Calculated properties

the reaction CH3CH(CH3)NCHCNC(CH3)CH3* + O* → CH3CH(CH3)NCHCNC(CH2)CH3* + OH* on Ni(111)
functional: harmonic transition-state theory on r2SCAN+rVV10//rev-vdW-DF2
remark: the same calculation in rev-vdW-DF2 missed its lab check on barriers; its magnetic state may differ from rev-vdW-DF2's
log10 of the forward rate constant in s⁻¹ (200 °C, per site at unit coverages): 5.5
log10 of the forward rate constant in s⁻¹ (300 °C, per site at unit coverages): 6.6
log10 of the forward rate constant in s⁻¹ (400 °C, per site at unit coverages): 7.5
log10 of the backward rate constant in s⁻¹ (300 °C, per site at unit coverages): 7.2

cubic hafnium(IV) nitride (I$\bar{4}$3d)
functional: optB88-vdW//rev-vdW-DF2
remark: not checked against measurements
harmonic free energy of formation at 200 °C (from solid Hf and N2 gas at 1 bar): -1.490 eV/atom
harmonic free energy of formation at 300 °C (from solid Hf and N2 gas at 1 bar): -1.436 eV/atom
harmonic free energy of formation at 400 °C (from solid Hf and N2 gas at 1 bar): -1.382 eV/atom